With GGA-PBEsol, we obtain for Hf3Nb2C3N2 (I4/mmm) an a of 3.180 Å, a unit cell dimension c of 22.63 Å, a density of 11.40 g cm⁻³ and an average nearest-neighbor distance ⟨dNN⟩ of 2.220 Å. Calculations on hexagonal MoNi5 (P-62m, No. 189) (at 20 GPa) with OFR2 yield a V/N of 10.4 Å^3/atom. Calculations on cubic PuPt2 (Fd-3m, No. 227) with optB86b-vdW+SOC (remark: doubtful: the average over energy may be far from the value at the Fermi level itself, and can even change the other way) yield an electronic density of states near the Fermi level (within about 0.2 eV) of 2.265 states/eV per atom. With EAM (force field), we obtain for monoclinic Pd2Cu3Au3 (P2/m, No. 10) a Hill shear modulus of 37.15 GPa, a Hill Young's modulus EH of 103.1 GPa, a Hill-averaged Poisson ratio of 0.388, a polycrystalline longitudinal elastic wave velocity vl of 3.799 km s⁻¹, a vt (polycrystal) of 1.625 km s⁻¹ and a Debye temperature (elastic) of 223.3 K.